{"compound": "ordered In0.25Ga0.75Se0.75S0.25", "space_group": "P3m1", "system": "neutral Ga vacancy defect (site 3 of 3), 32-atom cell, chemical potentials of the pure elements", "method": "vdW-DF2", "remark": "doubtful: it includes the strain energy of another functional's geometry", "ΔEf [eV]": 2.1}
{"compound": "ordered InTe0.25Se0.25S0.5", "space_group": "Cm", "system": "sheet, thickness of 3 layers", "method": "PBE+D3(BJ)", "theoretical band gap [eV]": 0.8}
{"compound": "HfSn2S5Se", "space_group": "P3m1", "system": "P substituting for Se, 1 in 4", "method": "MACE-MPA-0+D3(BJ) (machine-learned potential)", "energy of substitution [eV]": 1.6}
{"compound": "ordered Sn0.25Si0.75O2", "space_group": "Immm", "system": "neutral O vacancy defect (site 2 of 3), 48-atom supercell", "method": "HSE06@PBE", "theoretical maximum bandgap in the neighbourhood of the Fermi energy [eV]": 3.735, "theoretical electronic gap between occupied and empty levels [eV]": 3.735}